{"compound": "w-aluminium nitride", "system": "nitrogen self-interstitial (Nᵢ), charge +1, Cs symmetry", "method": "PBEsol at r2SCAN's lattice", "bond length N-N (at the defect) [Å]": 1.277}
{"compound": "bare RuAl(110)", "system": "N atom (bonded to N and O) of intact adsorbed N2O, coverage 1.00 per nm²", "method": "r2SCAN+rVV10", "remark": "at best metastable, as a reacted form is lower", "bond length N-N [Å]": 1.21, "bond length N-O [Å]": 1.35, "height above the adsorbate-free surface's top heavy atom [Å]": 2.7}
{"compound": "α-cristobalite SiO2(101) with 2.4 OSiMe3 and 2.4 OH per nm²", "system": "N atom (in N2O; bonded to N, and to C of the surface; accepting an H bond from O) of reacted N2O (turned into CH3N2O (with CH3 from the slab, on Si)), coverage 0.61 per nm²", "method": "r2SCAN+rVV10", "remark": "one of several forms of this termination; other products may be lower", "bond length N-N [Å]": 1.23, "bond length N-C (to the surface) [Å]": 1.46, "hydrogen-bond length from H to its acceptor (accepted from O) [Å]": 2.38, "height above the adsorbate-free surface's top heavy atom [Å]": -0.8}
{"compound": "monoclinic hafnium(IV) oxide", "system": "complex of substitutional nitrogen on the oxygen site and substitutional nitrogen on the oxygen site (N_O–N_O), charge +4, at a 3-fold site of O, C1 symmetry", "method": "HSE06 at r2SCAN's lattice", "bond length N-N (at the defect) [Å]": 1.104}
{"compound": "Mo(110) slab with a p(2×1) array of O adatoms in threefold-coordinated hollows (½ monolayer)", "system": "N atom (bonded to N and C, and to 2 Mo of the surface) of intact adsorbed benzotriazole, coverage 0.89 per nm²", "method": "r2SCAN+rVV10", "bond length N-N [Å]": 1.36, "bond length N-C [Å]": 1.39, "shortest bond length N-Mo (to the surface) [Å]": 2.23, "longest bond length N-Mo (to the surface) [Å]": 2.30, "height above the adsorbate-free surface's top heavy atom [Å]": 0.7}
{"compound": "clean TiN(100)", "system": "N atom (in N2; bonded to N) of reacted N2O (split into N2 (on Ti) and O (on Ti)), coverage 0.86 per nm²", "method": "r2SCAN+rVV10", "remark": "other products may be lower", "bond length N-N [Å]": 1.10, "height above the adsorbate-free surface's top heavy atom [Å]": 3.2}